First-principles data

* restructured clean m-HfO$_2$(001) after substituting 2 Br for each of 5.7 O atoms per nm², reaction O(surface) + Br2(g) → 2 Br(surface) + 1/2 O2(g), 1.05 nm² cell: HSE06//r2SCAN+rVV10 (remark: not checked against measurements; a rebuilt layer, which a real surface needn't reach) cumulative average reaction energy up to this coverage, starting from zero 0.56 eV